elementary step CoCl₂* → CoCl* + Cl* on CoSi(100) (Co/Si termination, Si precoverage 13.7 nm⁻²), 1.17 nm² cell by RPBE//rev-vdW-DF2 (remark: this method puts whole depositions too far uphill; it may split as it lands; the surface itself rearranges; the layer rearranges into a higher form than its reference, and a lower one may exist) → reaction energy (each species adsorbed separately) -1.13 eV
α-cristobalite SiO₂(101) with a single-silanol density of 4.9 nm⁻², reaction O-SiH2(NEt2)* + O → O-SiH2(NEtCHMe)* + OH (hydrogen abstraction by a radical; following O-H* + SiH2(NEt2)2 → O-SiH2(NEt2)* + HNEt2; the grafted Si is bonded to one O of the surface), 1.63 nm² cell by RPBE//r2SCAN+rVV10 (remark: not checked against measurements) → reaction energy (from the separated reactants to the separated products) -0.74 eV
CCHCHCHC* → CHCHC* + CHC* on D0₂₃ ZrAl₃(110) (Al-terminated) by rev-vdW-DF2 (remark: not checked against measurements) → reaction energy (each species adsorbed separately) 0.30 eV
the reaction Pt(CO)* → Pt* + CO* on Si-terminated PtSi(011) (axes b < a < c) precovered with 15.8 Si per nm², 1.58 nm² cell by optB88-vdW//rev-vdW-DF2 (remark: this method puts whole depositions too far uphill; the surface itself rearranges; the search may have missed a lower arrangement of the layer) → reaction energy (each species adsorbed separately) 0.51 eV
elementary step CH₃NCH₂* + * → CH₂NCH₂* + H* on Ni₂Al₃(101̄1) with Al termination by optB88-vdW//rev-vdW-DF2 (remark: not checked against measurements) → reaction energy (each species adsorbed separately) 0.21 eV
RuAl(110) with 4.0 chlorine atoms per square nanometre on the terrace, etch step *RuCl + *Cl → RuCl2(g) (the Ru is an adatom, and takes Cl from the terrace), 1.00 nm² cell by rev-vdW-DF2//r2SCAN+rVV10 (remark: not checked against measurements; its electronic state is in doubt; r2SCAN+rVV10's magnetism here may be an artefact; the product is barely a minimum) → reaction energy (to the adsorbed products, before desorption) 0.73 eV
dissociation of adsorbed SiH₂I₂ into adsorbed SiHI₂ and adsorbed H on the Si-terminated (011) surface of IrSi (b < a < c setting) precovered with 7.6 Si per nm², 1.57 nm² cell by r2SCAN+rVV10//rev-vdW-DF2 (remark: not checked against measurements) → reaction energy (each species adsorbed separately) -2.65 eV
HCOOH* → HCO* + OH* step on acac-precovered Mo(321) (1.8 acac nm⁻²), 1.67 nm² cell, acac: acetylacetonate by optB88-vdW//rev-vdW-DF2 (remark: not checked against measurements; the layer has a lower arrangement that the search missed) → reaction energy (each species adsorbed separately) -1.83 eV